Q: What does r2SCAN give for the Mössbauer hyperfine parameters of 197Au in Nb-Ru-Au compound Nb<sub>2</sub>RuAu [P4/mmm, #123]?
A: The quadrupole splitting ΔE<sub>Q</sub> of Au is -0.95 mm/s, the electric field gradient (EFG) V<sub>zz</sub> at gold nuclei is -8.99 ×10²¹ V/m² and the gold electric field gradient (EFG) asymmetry parameter is 0.00.

Task: estimate the r2SCAN+rVV10 result for the Mössbauer hyperfine parameters of 197Au in rubidium potassium gold antimonide Rb<sub>3</sub>K<sub>2</sub>AuSb<sub>2</sub> [R-3m, #166].
Answer: quadrupole splitting ΔE<sub>Q</sub> of Au -5.52 mm/s, electric field gradient (EFG) V<sub>zz</sub> at gold nuclei -52.1 ×10²¹ V/m² and gold electric field gradient (EFG) asymmetry parameter 0.00

Task: estimate the r2SCAN result for the Mössbauer hyperfine parameters of 193Ir in La-Ir-In compound La<sub>8</sub>IrIn<sub>2</sub> [C2/m, #12].
Answer: quadrupole splitting ΔE<sub>Q</sub> of Ir 5.01 mm/s, electric field gradient (EFG) V<sub>zz</sub> at iridium nuclei 30.1 ×10²¹ V/m² and iridium electric field gradient (EFG) asymmetry parameter 0.70

Q: What does r2SCAN+rVV10 give for the Mössbauer hyperfine parameters of 197Au in barium strontium gold nitride BaSrAuN [Cmcm, #63]?
A: The quadrupole splitting ΔE<sub>Q</sub> of Au is -0.86 mm/s, the electric field gradient (EFG) V<sub>zz</sub> at gold nuclei is -7.61 ×10²¹ V/m² and the gold electric field gradient (EFG) asymmetry parameter is 0.64.

Q: What does r2SCAN+rVV10 give for the Mössbauer hyperfine parameters of 197Au in lanthanum gold telluride LaAu<sub>3</sub>Te<sub>3</sub> [R-3, #148]?
A: The quadrupole splitting ΔE<sub>Q</sub> of Au is 2.22 mm/s, the electric field gradient (EFG) V<sub>zz</sub> at gold nuclei is 19.5 ×10²¹ V/m² and the gold electric field gradient (EFG) asymmetry parameter is 0.66.

Task: estimate the r2SCAN result for the Mössbauer hyperfine parameters of 193Ir in calcium rhodium iridium boride Ca<sub>2</sub>Rh<sub>3</sub>Ir<sub>2</sub>B<sub>4</sub> [Fmmm, #69].
Answer: quadrupole splitting ΔE<sub>Q</sub> of Ir 4.70 mm/s, electric field gradient (EFG) V<sub>zz</sub> at iridium nuclei 29.9 ×10²¹ V/m² and iridium electric field gradient (EFG) asymmetry parameter 0.34

Q: What does r2SCAN give for the Mössbauer hyperfine parameters of 197Au in strontium palladium gold germanide SrPdAuGe<sub>2</sub> [I-4m2, #119]?
A: The quadrupole splitting ΔE<sub>Q</sub> of Au is 0.50 mm/s, the electric field gradient (EFG) V<sub>zz</sub> at gold nuclei is 4.68 ×10²¹ V/m² and the gold electric field gradient (EFG) asymmetry parameter is 0.00.

Task: estimate the r2SCAN result for the Mössbauer hyperfine parameters of 193Ir in Mg-Ir-Zn compound Mg<sub>2</sub>Ir<sub>2</sub>Zn<sub>3</sub> [C2/m, #12].
Answer: quadrupole splitting ΔE<sub>Q</sub> of Ir 3.39 mm/s, electric field gradient (EFG) V<sub>zz</sub> at iridium nuclei 19.4 ×10²¹ V/m² and iridium electric field gradient (EFG) asymmetry parameter 0.92

Task: estimate the r2SCAN result for the Mössbauer hyperfine parameters of 193Ir in Y-Zr-Rh-Ir compound YZrRhIr [P4mm, #99].
Answer: quadrupole splitting ΔE<sub>Q</sub> of Ir -0.31 mm/s, electric field gradient (EFG) V<sub>zz</sub> at iridium nuclei -2.02 ×10²¹ V/m² and iridium electric field gradient (EFG) asymmetry parameter 0.00

Task: estimate the r2SCAN result for the Mössbauer hyperfine parameters of 193Ir in Ca-Ir compound Ca<sub>2</sub>Ir [C2/m, #12].
Answer: quadrupole splitting ΔE<sub>Q</sub> of Ir 0.86 mm/s, electric field gradient (EFG) V<sub>zz</sub> at iridium nuclei 5.19 ×10²¹ V/m² and iridium electric field gradient (EFG) asymmetry parameter 0.68

Q: What does r2SCAN give for the 193Ir Mössbauer spectrum of Zr2Co2Ir2ZnAl [P-4m2]?
A: The quadrupole splitting ΔE<sub>Q</sub> of Ir is -0.37 mm/s, the electric field gradient (EFG) V<sub>zz</sub> at iridium nuclei is -2.14 ×10²¹ V/m² and the iridium electric field gradient (EFG) asymmetry parameter is 0.81.

Task: estimate the r2SCAN result for the Mössbauer hyperfine parameters of 197Au in hafnium titanium gold nitride HfTiAuN [Cmcm, #63].
Answer: quadrupole splitting ΔE<sub>Q</sub> of Au 3.21 mm/s, electric field gradient (EFG) V<sub>zz</sub> at gold nuclei 30.2 ×10²¹ V/m² and gold electric field gradient (EFG) asymmetry parameter 0.13

Q: What does r2SCAN give for the Mössbauer hyperfine parameters of 193Ir in Ir-Ti-Al compound Ir<sub>2</sub>TiAl [I4/mmm, #139]?
A: The quadrupole splitting ΔE<sub>Q</sub> of Ir is 1.93 mm/s, the electric field gradient (EFG) V<sub>zz</sub> at iridium nuclei is 12.5 ×10²¹ V/m² and the iridium electric field gradient (EFG) asymmetry parameter is 0.00.

Q: What does r2SCAN+rVV10 give for the Mössbauer hyperfine parameters of 193Ir in Sr-La-Ir compound Sr<sub>2</sub>LaIr [Amm2, #38]?
A: The quadrupole splitting ΔE<sub>Q</sub> of Ir is -2.03 mm/s, the electric field gradient (EFG) V<sub>zz</sub> at iridium nuclei is -12.9 ×10²¹ V/m² and the iridium electric field gradient (EFG) asymmetry parameter is 0.33.

Task: estimate the r2SCAN result for the Mössbauer hyperfine parameters of 197Au in silver gold selenide AgAuSe [Cmcm, #63].
Answer: quadrupole splitting ΔE<sub>Q</sub> of Au -4.16 mm/s, electric field gradient (EFG) V<sub>zz</sub> at gold nuclei -38.4 ×10²¹ V/m² and gold electric field gradient (EFG) asymmetry parameter 0.34

Q: What does r2SCAN give for the 197Au Mössbauer spectrum of Ba2PdAu [P4/mmm]?
A: The quadrupole splitting ΔE<sub>Q</sub> of Au is 0.43 mm/s, the electric field gradient (EFG) V<sub>zz</sub> at gold nuclei is 4.06 ×10²¹ V/m² and the gold electric field gradient (EFG) asymmetry parameter is 0.00.